compound, space group, system, method, remark, result
Hf, "P63/mmc, No. 194", "vacancy-mediated gallium diffusion, substituting for Hf, as a complex with a vacant Hf site", optB86b-vdW on r2SCAN geometries, not checked against measurements, "E_m in the (001) plane 0.80 eV; upper bound on the migration barrier for three-dimensional diffusion 0.90 eV; highest transition-state energy among the impurity hops, referenced to the ground-state impurity–vacancy complex 0.74 eV; E_b(solute–vacancy), with E_b > 0 for attraction 0.04 eV"
aqueous-phase ligand exchange [Cu(H2O)4]⁺ + C9H6NO⁻ → [Cu(C9H6NO)(H2O)] + 3 H2O, -, "ligand, in any protonation state: 8-hydroxyquinolinate", ωB97M-V/C-PCM//B3LYP-D4 with no outer waters, the same calculation in ωB97M-V/SMD missed its lab check, log K for binding at 25 °C 15.8